Calculated properties

Task: estimate the rev-vdW-DF2 result for orthorhombic HRhS2 [Pmn21].
Answer: directional harmonic mean hole mass ⟨1/mh*⟩⁻¹ 0.880 m_e